1. the reaction Ru(cymene)(chd)* → Ru(cyclo[CH2CHCHCHCHCH])(cymene)* + H* on Ru(0001) precovered with 0.6 cymene per nm², 1.59 nm² cell, chd: 1,3-cyclohexadiene, cymene: p-cymene: RPBE//rev-vdW-DF2 (remark: the top lies below the separated reactants or products) difference in gas-referenced transition-state energy between the covered and clean surfaces (covered − clean) 0.34 eV
2. gas-phase reaction NCCHO → HCO + CN: CCSD(T)//PBE0-D3(BJ) (remark: not checked against measurements; a large T1 diagnostic) ΔH_rxn at 298 K 428.2 kJ/mol
3. SiH3CH3* on Co/Si-terminated CoSi(100): rev-vdW-DF2 (remark: this method missed its lab check on binding energies) harmonic free energy of adsorption at 10 Pa and 200 °C -0.02 eV, harmonic free energy of adsorption at 10 Pa and 300 °C 0.23 eV, harmonic free energy of adsorption at 10 Pa and 400 °C 0.47 eV
4. aqueous cleavage of the Hf-O bond of Hf(OH)3-OTi(OH)3 (a cluster model of doped or mixed HfO2) by HF with H3O⁺, microsolvated by 3 additional H2O, c(preassociated etchant) = 1 mol/L, entering ligand first adds to the metal center: PBE0-D3(BJ)/SMD//B3LYP-D4 (remark: this method missed its lab check; no saddle was found, so a constrained structure stands in for it; includes the metal's uptake of water; the metal may hold too few waters; forms with a further bridge, which can be much lower, were left out) TS3 free energy vs. free reactants (Hf-O bond rupture, 25 °C) -50.4 kJ/mol
5. Ag ad-cluster of 3 atoms on W(110), without surface reaction: r2SCAN+rVV10 (remark: this method missed its lab check; the heaped form may be barely stable, or a saddle) energy of the heaped or upright form less the flat-lying form 1.44 eV
6. cyclo[C(CH2CH3)(SiH3)CHCHCHCH] adsorbed on Ni/Si-terminated NiSi(111): optB88-vdW//rev-vdW-DF2 (remark: the same calculation in rev-vdW-DF2 missed its lab check; some starts fell apart, so it may be short-lived) energy of adsorption (negative = exothermic) -1.71 eV, reaction energy to form it from the gases CH4, SiH4 and H2 5.47 eV
7. the reaction AlH(CH3)Cl* → Al(CH3)Cl* + H* on Al-terminated Al3Ti(110): rev-vdW-DF2 (remark: this method puts whole depositions too far uphill) reaction energy for separately adsorbed reactants and products 0.00 eV
8. a-InGaZnO4 cooled at a rate of 270 × 10¹² K/s, Ga atom (bonded to 4 O; 3.93 Å from the defect) at an O vacancy holding one H (charge -1; as H on metal; the missing O was bonded to 2 In and 2 Zn; nearest metals Zn at 1.7 Å, Zn at 1.9 Å, In at 2.7 Å, In at 2.7 Å and Ga at 3.2 Å): HSE06 on r2SCAN geometries (remark: such values missed their lab check; a learned potential made the glass; metals trap two of the electrons, and in HSE06 such forms are almost never as stable as charge +1; includes a lasting rearrangement of the glass) ⁷¹Ga quadrupolar coupling constant C_Q -24.6 MHz
9. oxidative addition IrCl3(g) + H2(g) → IrH2Cl3(g): CCSD(T)//ωB97X-D3(BJ) (remark: the same calculation in ωB97M-V missed its lab check on activation energies; a lower saddle may exist; strong spin-orbit coupling is left out; its basis overbinds saddles with such heavy atoms, so the barrier is probably too low) relative enthalpy of the triplet transition state for step 2 of 2 at 298 K (separated reactants = 0) -14.5 kJ/mol
10. In-Ga-Zn oxide (amorphous, 2:1:2 metal atomic ratio), Zn atom (bonded to 4 O at 1.93 to 2.04 Å), no defects, quench #2: r2SCAN with semicore states (remark: such values missed their lab check; a learned potential made the glass) ⁶⁷Zn NMR quadrupolar coupling parameter C_Q 15.3 MHz
11. rutile GeO2, Li interstitial defect (Li_i): HSE06 + a hydrogenic model with r2SCAN's band mass (remark: a lower state may be missing; the host's gap may be too narrow; this method missed its lab check) donor level (1+/0) above Ev 3.78 eV, donor level (1+/0) below Ec 0.02 eV
12. aqueous [Ga(HS)(H2O)5]²⁺, octahedral, singlet; ligand, in any protonation state: sulfide: ωB97M-V/SMD//B3LYP-D4 with no outer waters Wiberg bond order from Ga to HS 0.90, Wiberg bond index (WBI) of the Ga–water bond 0.36
13. reaction CCC* → C2* + C* on Si-terminated ZrSi2(021) (axes c < a < b): r2SCAN+rVV10//rev-vdW-DF2 (remark: the same calculation in rev-vdW-DF2 missed its lab check; the surface itself rearranges) intrinsic activation energy of the surface step, from the adsorbed reactant 1.51 eV
14. a free-standing (-101) film of 8 cation layers cut from monoclinic (P21/c) HfO2, with 1 × (O replaced by 2 F) on each face per 35 Å² cell: PBEsol on r2SCAN+rVV10 geometries (remark: not checked against measurements) surface energy γ (mean of both faces, relative to the crystal and free HF and H2O at 0 K) 0.28 J/m², total energy referenced to the monoclinic (P21/c) bulk crystal and isolated HF and H2O at T = 0 K 77.0 meV per cation, substitution energy per O replaced with 2 F, relative to the clean slab, with HF as reactant and H2O as by-product (negative if exothermic) -2.622 eV, absolute value of the vacuum-level discontinuity across the film 0.00 eV
15. monoclinic YAl3N4 (#8), Co substitutional on Y (CoY), chemically ordered alloy: HSE06 (remark: this method missed its lab check) lowest stable charge state -1 e
16. AlMe3 adsorbed on TiN(111), with a full layer of O in the places of the next N, and H on one O in three, coverage 1.08 × 10¹⁴ cm⁻², molecular state: rev-vdW-DF2 (remark: not checked against measurements; an idealized termination) E_ads (vs. ½ Al2Me6) -1.02 eV
17. Al(CH3)Cl2* → AlCl2* + CH3* on Rh(111): harmonic transition-state theory on rev-vdW-DF2 (remark: this method missed its lab check on barriers) log10 kf(200 °C) in s⁻¹ 11.2, log10 kf(300 °C) in s⁻¹ 11.3, log10 kf(400 °C) in s⁻¹ 11.4, 300 °C reverse rate constant per site at unit coverages, log10(k/s⁻¹) 10.0, log10 of the reaction probability per gas-surface collision at 300 °C 0.0
18. orthorhombic ZrSi (#63), Zr vacancy (VZr): r2SCAN + transition-state theory with r2SCAN vibrations (remark: this method missed its lab check on diffusion in compounds; a lower path may exist) log10(D_defect,c / cm² s⁻¹) at 300 °C -30.4
19. In2O3 in the amorphous state, O atom (of a hydroxyl; neighbours In at 2.23 Å (which has 6 O), In at 2.26 Å (6 O), In at 2.29 Å (6 O); H at 0.973 Å; 0.97 Å from the defect) at interstitial H (charge -1; as a hydroxyl; nearest metals In at 2.7 Å, In at 2.9 Å, In at 2.9 Å, In at 3.0 Å and In at 3.2 Å): HSE06 on r2SCAN geometries (remark: such values missed their lab check; a learned potential made the glass; the structure isn't a minimum in HSE06; it may ionize in a larger cell; metals trap two of the electrons, and in HSE06 such forms are almost never as stable as charge +1; includes a lasting rearrangement of the glass) ¹⁷O quadrupolar coupling constant C_Q -5.70 MHz, quadrupolar asymmetry 0.05
20. NH3 adsorbate on Ir(111) precovered with acetylacetonate (acac) at an areal density of 1.9 nm⁻², 1.61 nm² cell, acac: acetylacetonate: RPBE//rev-vdW-DF2 (remark: the same calculation in rev-vdW-DF2 missed its lab check on clean surfaces) energy of adsorption (negative = exothermic) -0.59 eV
21. EtCOOH adsorbed on α-cristobalite SiO2(101) with 2.4 OSiMe3 and 2.4 OH per nm², coverage 0.61 × 10¹⁴ cm⁻², molecular state: rev-vdW-DF2//r2SCAN+rVV10 (remark: not checked against measurements; distant slab atoms move, so it may depend on the cell's size; one of several forms of this termination; at best metastable, as a reacted form is lower in r2SCAN+rVV10) adsorption energy, defined as E(adsorbate/surface) − E(surface) − E(free adsorbate) -0.79 eV
22. aqueous [Cr(NH2OH)(H2O)5]³⁺, octahedral, quartet, ligand bound by 1 O on N, protonated at amine N; ligand, in any protonation state: hydroxylamine: B3LYP-D4/C-PCM with no outer waters highest harmonic frequency 3794 1/cm
23. gaseous InMeF(dmp)⁺, doublet, cation of: (3-dimethylaminopropyl)fluoro(methyl)indium: ωB97X-D3(BJ) Hirshfeld spin on F 0.02, Hirshfeld spin population on the 3-dimethylaminopropyl ligand 0.81
24. In-Ga-Zn oxide (amorphous, 2:1:1 metal atomic ratio), Ga atom (bonded to 4 O; 2.57 Å from the defect) at an O vacancy (charge +2; the missing O was bonded to 1 In and 2 Ga; nearest metals In at 2.1 Å, Ga at 2.6 Å, Ga at 2.7 Å, Zn at 3.2 Å and In at 3.3 Å): r²SCAN (remark: not checked against measurements; a learned potential made the glass; without the cell's charged background, about 0.2 eV higher per unit of positive charge; with the core hole its sign may differ) initial-state Ga 1s core-level shift (CLS) from the mean Ga binding energy in the defect-free film 0.25 eV, initial-state contribution to the Ga 1s binding energy shift, referenced to the same atom with no defect present 0.04 eV